Q: What does r²SCAN+rVV10 give for rutile-phase TiO2 with 1 magnesium substituted for titanium and 1 interstitial magnesium for every 8 formula units (most stable arrangement identified, P1 cell fully relaxed at 0 GPa) (remark: not checked against measurements)?
A: The proportion of the valence band edge derived from oxygen states is 0.97, the fractional contribution of titanium to the conduction band edge is 0.90 and the fractional contribution of oxygen to the conduction band edge is 0.10.

Task: estimate the r²SCAN+rVV10 result for rutile TiO2 with 2 Al_Ti and 1 V_O per 16-f.u. cell (lowest-energy configuration found, (001) film under +1% biaxial strain, space group Cm) (remark: not checked against measurements; the rutile cell can't hold a distortion that may lower it).
Answer: proportion of the valence band edge derived from oxygen states 0.97, fractional contribution of titanium to the conduction band edge 0.95 and fractional contribution of oxygen to the conduction band edge 0.05

Q: What does r²SCAN+rVV10 give for perovskite-structured LaYO3 (Pnma (No. 62), relaxed to zero stress) (remark: not checked against measurements)?
A: The proportion of the valence band edge derived from oxygen states is 0.86, the proportion of the valence band edge derived from yttrium states is 0.08, the proportion of the valence band edge derived from lanthanum states is 0.06, the fractional contribution of lanthanum to the conduction band edge is 0.63 and the fractional contribution of yttrium to the conduction band edge is 0.34.

Q: What does r²SCAN+rVV10 give for Sr3Ti2O7:Ba (Ruddlesden-Popper structure, 1 Ba in place of Sr per 2 f.u.) (stress-free, space group Cmmm) (remark: not checked against measurements)?
A: The proportion of the valence band edge derived from oxygen states is 0.98 and the fractional contribution of titanium to the conduction band edge is 0.95.

Q: What does r²SCAN+rVV10 give for Ruddlesden-Popper Sr3Ti2O7 with 2 La for Sr and 2 Al for Ti in 2 formula units (lowest arrangement found, stress-free, space group Cmcm) (remark: not checked against measurements)?
A: The proportion of the valence band edge derived from oxygen states is 0.96, the fractional contribution of titanium to the conduction band edge is 0.85, the fractional contribution of lanthanum to the conduction band edge is 0.07 and the fractional contribution of oxygen to the conduction band edge is 0.06.

Task: estimate the r²SCAN+rVV10 result for perovskite-structured CaZrO3 (epitaxial (110) film, in-plane biaxial strain of +2%, orthorhombic Pnma) (remark: not checked against measurements).
Answer: proportion of the valence band edge derived from oxygen states 0.96, fractional contribution of zirconium to the conduction band edge 0.86, fractional contribution of oxygen to the conduction band edge 0.08 and fractional contribution of calcium to the conduction band edge 0.05

Q: What does r²SCAN+rVV10 give for a (111) superlattice of perovskite SrTiO3 and SrSnO3 (2 and 2 cation planes in turn, stress-free, space group Pc) (remark: not checked against measurements)?
A: The proportion of the valence band edge derived from oxygen states is 0.96, the fractional contribution of titanium to the conduction band edge is 0.87 and the fractional contribution of oxygen to the conduction band edge is 0.08.

Task: estimate the r²SCAN+rVV10 result for rutile TiO2 with 1 Mg_Ti and 1 V_O per 8-f.u. cell (lowest-energy configuration found, (001) film under 0% biaxial strain, space group Cm) (remark: not checked against measurements).
Answer: proportion of the valence band edge derived from oxygen states 0.97, fractional contribution of titanium to the conduction band edge 0.94 and fractional contribution of oxygen to the conduction band edge 0.06

Q: What does r²SCAN+rVV10 give for rutile TiO2 with 1 N for O and 1 F for O in 8 formula units (lowest arrangement found, stress-free, space group Cm) (remark: not checked against measurements)?
A: The proportion of the valence band edge derived from oxygen states is 0.69, the proportion of the valence band edge derived from nitrogen states is 0.22, the proportion of the valence band edge derived from titanium states is 0.09 and the fractional contribution of titanium to the conduction band edge is 0.95.

Q: What does r²SCAN+rVV10 give for SrO (halite structure) (stress-free, space group Fm-3m) (remark: not checked against measurements)?
A: The proportion of the valence band edge derived from oxygen states is 0.95, the proportion of the valence band edge derived from strontium states is 0.05 and the fractional contribution of strontium to the conduction band edge is 0.98.

Task: estimate the r²SCAN+rVV10 result for Zr-alloyed SrTiO3 perovskite with 1 Zr on the Ti sublattice per 4 formula units (commensurately strained (001) thin film on SrRuO3, film space group P4) (remark: not checked against measurements; functionals give different space groups; for one orientation of the dopants).
Answer: proportion of the valence band edge derived from oxygen states 0.98 and fractional contribution of titanium to the conduction band edge 0.96

Task: estimate the r²SCAN+rVV10 result for a (111) SrTiO3/CaZrO3 perovskite SL (3 and 1 cation planes in turn, stress-free, space group R3) (remark: not checked against measurements).
Answer: proportion of the valence band edge derived from oxygen states 0.96, fractional contribution of titanium to the conduction band edge 0.85, fractional contribution of oxygen to the conduction band edge 0.06 and fractional contribution of zirconium to the conduction band edge 0.06